Computed values

Q: What does r²SCAN give for a Zn atom (with a share of the trapped electrons; neighbours O at 1.94 and 1.99 Å; nearest metal Ga at 2.46 Å; 3.83 Å from the defect) at interstitial H (charge -1; as a hydroxyl; nearest metals Zn at 2.7 Å, In at 2.7 Å, Ga at 3.0 Å, Ga at 3.1 Å and In at 3.2 Å) in low-density a-InGaZnO₄ model with ρ = 5.24 g·cm⁻³ (remark: such values missed their lab check; a learned potential made the glass; metals trap two of the electrons, and in HSE06 such forms are almost never as stable as charge +1; includes a lasting rearrangement of the glass)?
A: The C_Q(⁶⁷Zn) is 41.4 MHz and the asymmetry ηQ of the quadrupole coupling tensor is 0.18.